| formula | system | functional | remark | mean harmonic wavenumber weighted by IR intensity [cm^-1] |
|---|---|---|---|---|
| amorphous SiO2 surface model (OH coverage = 4.1 nm⁻²) | band of the bend of OH bonded to Si (mixed with the Si-O stretch of OH bonded to Si; the lower in wavenumber of 2 such; 2 modes per cell) at the reacting site after the step O-H* + SiMe3Cl → O-SiMe3* + HCl, A_cell = 1.5 nm² | rev-vdW-DF2 | such values missed their lab check in r2SCAN+rVV10; one small patch, and a learned potential made the glass; the product may have lower forms | 896 |